First-principles data

Compound, Space group, Functional, Result
InGa4Sn, P6/mmm, r2SCAN, average Bader volume of In 25.9 Å^3; average Bader volume of Ga 20.3 Å^3; average Bader volume of Sn 27.5 Å^3
Zr4Rh, Cc, r2SCAN, average Bader volume of Zr 19.5 Å^3; average Bader volume of Rh 27.3 Å^3
Ta2MnB2, Immm, r2SCAN, average Bader volume of Ta 12.8 Å^3; average Bader volume of Mn 11.0 Å^3; average Bader volume of B 10.0 Å^3
Ba5P, P4/mmm, r2SCAN, average Bader volume of Ba 55.3 Å^3; average Bader volume of P 40.7 Å^3
Fr2CuAsCl6, Fm-3m, r²SCAN+rVV10, average Bader volume of Fr 36.6 Å^3; average Bader volume of Cu 12.2 Å^3; average Bader volume of As 15.0 Å^3; average Bader volume of Cl 26.8 Å^3
PbAu2Cl8, I422, r²SCAN+rVV10, average Bader volume of Pb 23.1 Å^3; average Bader volume of Au 19.8 Å^3; average Bader volume of Cl 27.5 Å^3
C12H22F3OP, Cc, r²SCAN+rVV10, average Bader volume of C 9.2 Å^3; average Bader volume of H 6.5 Å^3; average Bader volume of P 6.8 Å^3; average Bader volume of O 17.4 Å^3; average Bader volume of F 15.4 Å^3
Co2PtTe4, Fd-3m, r2SCAN, average Bader volume of Co 12.3 Å^3; average Bader volume of Pt 26.5 Å^3; average Bader volume of Te 26.0 Å^3